Calculated properties

Pt$_4$SeS$_3$ (No. 121) / SG4 / average electron effective mass 1.01 m₀
Ag2WTe4 (I-42m) / SCAN / average electron effective mass 0.62 m₀
Ga2SbB2P5 (Cm) / DFT (r2SCAN) / average electron effective mass 0.41 m₀
ordered MgS0.25Se0.25Te0.5 (Amm2, #38) / r2SCAN+SOC / average electron effective mass 0.27 m₀